Computed values

r2SCAN+rVV10 run on BCl3 on the fully C–H terminated 4H-SiC(000-1) surface, adsorbed as the whole molecule, 1.02 per square nanometre finished: nearest nonbonded approach of adsorbate Cl to surface H = 3.05 Å, largest change in B-Cl bond length on adsorption = 0.001 Å